Q: What does PBEsol give for RhAl3S6 (R-3) (+0.8% uniaxial strain along [0001]) (remark: doubtful)?
A: The low-frequency dielectric constant is 17.1.

Task: estimate the PBEsol result for Cs₂La₂SSe₃ (P3m1) (ε_biax = +1.5% in the (0001) plane).
Answer: low-frequency dielectric constant 13.1

Q: What does r2SCAN give for magnesium orthogermanate (Mg₂GeO₄) (P3̄m1)?
A: The low-frequency dielectric constant is 8.1.

Task: estimate the PBEsol result for GaAsO4 (C2221).
Answer: low-frequency dielectric constant 5.7

Q: What does PBEsol give for CsZnP (P6₃/mmc) (remark: doubtful)?
A: The low-frequency dielectric constant is 13.8.

Q: What does r2SCAN give for YAgS₂ (P2/m)?
A: The low-frequency dielectric constant is 15.6.

Q: What does r2SCAN+D4 give for Cs₃SbS₃ (R3m)?
A: The low-frequency dielectric constant is 8.2.

Q: What does PBEsol give for CsRbCdZn2O4 (Cm)?
A: The low-frequency dielectric constant is 13.7.

Q: What does r2SCAN give for Ga₂Al₃P₄As (Imm2)?
A: The low-frequency dielectric constant is 10.4.

Q: What does PBEsol give for K2CdSnS3Se (Cm)?
A: The low-frequency dielectric constant is 8.7.

Task: estimate the PBEsol result for cadmium silicon phosphide chalcopyrite (ε_biax = +2% in the (100) plane).
Answer: low-frequency dielectric constant 13.7

Q: What does PBEsol give for Mg₂ZnIn₂Se₆ (P1) (remark: doubtful)?
A: The low-frequency dielectric constant is 10.1.

Task: estimate the PBEsol result for TiSi₂C₃ (P3m1) (remark: doubtful).
Answer: low-frequency dielectric constant 18.0

Q: What does r2SCAN give for Fr2RbK3H6 (Cm)?
A: The low-frequency dielectric constant is 8.8.

Q: What does r2SCAN give for CdHgC4N4Se3S (P1)?
A: The low-frequency dielectric constant is 6.1.

Q: What does r2SCAN give for Lu2Se3 (R-3c)?
A: The low-frequency dielectric constant is 15.8.

Task: estimate the r2SCAN result for Zn3PI3 (Pm) (-1.2% uniaxial strain along [100]).
Answer: low-frequency dielectric constant 9.0

Q: What does PBEsol give for MgLa₂ZrO₆ (R3)?
A: The low-frequency dielectric constant is 40.1.

Q: What does PBEsol give for LuScTa₂O₈ (C2)?
A: The low-frequency dielectric constant is 24.5.

Q: What does r2SCAN give for CaHfGeO₅ (C2/c) (ε_biax = +2% in the (001) plane)?
A: The low-frequency dielectric constant is 17.9.

Q: What does r2SCAN give for sodium hydrogen sulfide (NaHS) (I4/m) (ε_biax = -1.2% in the (001) plane)?
A: The low-frequency dielectric constant is 9.0.

Q: What does PBEsol give for RbAg₃Te₂ (P3̄m1) (ε_biax = +0.8% in the (0001) plane)?
A: The low-frequency dielectric constant is 8.1.

Task: estimate the PBEsol result for Cs₂Li₂SnO₄ (C2/m).
Answer: low-frequency dielectric constant 13.5

Experimentally, Ge3N4 (phase not stated) has a static permittivity of 6.5 (film).
Task: estimate the PBEsol result for germanium nitride (Ge₃N₄) (P31c) (+1.2% axial strain in the [112̄0] direction).
Answer: low-frequency dielectric constant 10.0